Computed values

HSE06 predicts that NaIrO2 (R-3m) (temperature: 300) has a largest eigenvalue of the κ_l tensor at 300 K (HSE06 + BTE) of 57.98 W/(m·K), an orientation-averaged phonon thermal conductivity at 300 K excluding phonon-isotope scattering (BTE with the HSE06 hybrid functional) of 41.16 W/(m·K), a four-phonon scattering fraction for heat-carrying phonons at 300 K (BTE, HSE06) of 19.3 %, a phonon mean free path at which the normalized cumulative κ_L reaches 0.5 (BTE with HSE06, T = 300 K) of 76.1 nm, a κ_lat (a axis, 300 K, HSE06 BTE) of 57.98 W/(m·K) and a phononic thermal conductivity κ_ph parallel to the crystallographic b axis at 300 K from the BTE at the HSE06 level of 57.98 W/(m·K).